Computed values

When ordered Ba1.75Sr1.25WN4 (P21) is calculated with r²SCAN, the mean atoms-in-molecules (AIM) basin volume for Ba is 26.7 Å3, the mean atoms-in-molecules (AIM) basin volume for Sr is 18.4 Å3, the mean atoms-in-molecules (AIM) basin volume for W is 12.4 Å3 and the mean atoms-in-molecules (AIM) basin volume for N is 19.7 Å3.

When CsCr(NH3)6(ClO4)2Cl2 (R-3) is calculated with HSE06, the maximum absolute site-projected moment within Cr spheres is 2.57 μB.

When BaMgIn (Imm2) is calculated with r²SCAN, the heat of formation is -0.4 eV/atom.

When Na2TlCrBr6 (R3) is calculated with r2SCAN+U+rVV10, the V_zz(Tl) is 1.96 ×10²¹ V/m², the EFG asymmetry parameter η at the Tl site is 0.00, the V_zz(Cr) is -0.059 ×10²¹ V/m², the EFG asymmetry parameter η at the Cr site is 0.00, the Cr quadrupolar coupling constant C_Q (absolute value) is 0.215 MHz and the highest Cr NQR frequency is 0.108 MHz.